Computed values

1. ordered PdTeSe0.5S0.5, Br_Se in a sheet, 1/4 substitution: rVV10 substitution energy -0.3 eV
2. Hf2S3 (C2/m), (010) slab, t_film = 5.3 Å: GGA-PBEsol surface energy 0.8 J m-2
3. ZnCuAl4O8 (F-43m): GGA-PBEsol density of electronic states g(E) within roughly 0.4 eV on either side of the Fermi level 0.247 states/eV per atom, spin polarisation of the electronic states near the Fermi level -74.83 %, highest spin magnetic moment among all atomic sites 0.617 μ_B, alloy formation enthalpy from the Fd-3m parent compounds ZnAl2O4 and CuAl2O4 2.281 meV/atom
4. InGa2AlAs4 (Pm), neutral Al vacancy, 32-atom cell, from the pure elements: PET-OMat-S (machine-learned potential) energy of formation 3.2 eV
5. Ca3Ni4Sn4 (I-43m), neutral V_Ni, simulation box of 33 atoms: HSEsol density of electronic states g(E) within roughly 0.4 eV on either side of the Fermi level 0.472 states/eV per atom
6. Cs2AgVS4 (Fddd), (010) surface, 7.0 Å film: r2SCAN meta-GGA valence band maximum below the vacuum level 4.5 eV
7. Hf3PTe3 (P21/m), neutral Hf vacancy (12-fold site), 28-atom cell: HSE06 hybrid DFT density of electronic states g(E) within roughly 0.4 eV on either side of the Fermi level 0.310 states/eV per atom
8. ErAgW2O8 (C2/m): r2SCAN meta-GGA (remark: doubtful: the cell isn't fully relaxed) highest spin magnetic moment among all atomic sites 2.919 μ_B
9. scheelite YNbO4, Te_Nb, 10% Te-doped: HSE06 hybrid DFT calculated width of the largest electronic gap close to E_F 2.329 eV, calculated HOMO-LUMO energy gap ΔE_HL 1.563 eV, total spin magnetic moment of the cell 1 μ_B, highest spin magnetic moment among all atomic sites 0.170 μ_B [observed: undoped YNbO4 (C2/c): band gap 4.1 eV]
10. LaTiNbO6 (C2), F_O (site 2 of 6), 1/24 substitution: GGA-PBEsol substitution energy 0.2 eV
11. Co3SiGe2 (P-3m1): PET-OMat-S (machine-learned potential) bulk modulus 160 GPa
12. rhombohedral Sb: r2SCAN+SOC density of electronic states g(E) within roughly 0.4 eV on either side of the Fermi level 0.162 states/eV per atom
13. Sc3BiSbTe (C2): GGA-PBEsol E_form -1.0 eV per atom
14. ordered Mg0.5Hg0.25Zn0.25S (P3m1), (11-20) slab, t_film = 4.0 Å: HSE06 hybrid DFT surface energy 0.3 J m-2
15. ordered Cs0.5Rb0.5Cd0.5Hg0.5Sb (P3m1), In_Hg, 1/4 substitution: GGA-PBEsol (remark: doubtful: this method may have relaxed the cell to another structure than the given one) substitution energy 0.6 eV
16. Rb2AgRhCl6, (10-10) slab, thickness t ≈ 12 Å (ordered-cell indices): GGA-PBEsol valence band maximum below the vacuum level 4.8 eV
17. ordered Sc2AgIn0.5Al0.5 (R-3m), (10-10) slab, t_film = 4.2 Å: r2SCAN+D3(BJ)-ATM work function Φ 3.6 eV
18. InCdBr3 (Pnma): r2SCAN meta-GGA volume per atom 31 A^3/atom
19. ordered Hf0.5Ti0.5Ni, (11-20) slab, thickness t ≈ 8 Å (ordered-cell indices), Co substitution at the outermost Ni sites: HSE06 hybrid DFT work function Φ 4.0 eV
20. ordered Ta0.25Nb0.75Mo (Pmmm), neutral V_Mo (next to 6 Nb and 2 Ta), 32 atoms per supercell, pure elements as reference: vdW-DF-cx (remark: doubtful: it includes the strain energy of another functional's geometry) energy of formation 3.5 eV
21. H8CdCuO4Cl4 (P-1), neutral H vacancy (site 3 of 4), 36-atom cell, from the pure elements: SOGGA11 (remark: doubtful: it includes the strain energy of another functional's geometry) energy of formation 1.9 eV
22. Sc6SiAs2Se3 (C2/m), neutral V_As, 36 atoms per supercell, pure elements as reference: SevenNet-l3i5 (machine-learned potential) energy of formation 3.1 eV
23. Al2CO (I-42d), (110) surface, 4.7 Å film: HSE06 hybrid DFT surface energy 2.1 J m-2
24. ordered Hg0.6Zn0.4Se (Cm), neutral Hg_Se (site 4 of 5), simulation box of 30 atoms: HSEsol calculated width of the largest electronic gap close to E_F 0.303 eV, calculated HOMO-LUMO energy gap ΔE_HL 0.294 eV